Computed values

Compound; Space group; System; Theory; Remark; Activation energy for H2O dissociation from the gas phase (this run's DFT functional) [eV]
NiZnNa2O4; #13; (121) surface plane; the study of a molecule's splitting in DFT (r²SCAN, on a path from the gas that only a learned potential relaxed); on (121); 0.00